DFT results

When Ni4Hf8As3P (No. 8) is calculated with DFT-r2SCAN, the average distance from P to its 2 nearest neighbors is 2.309 angstrom and the average distance from As to its 2 nearest neighbors is 2.387 angstrom.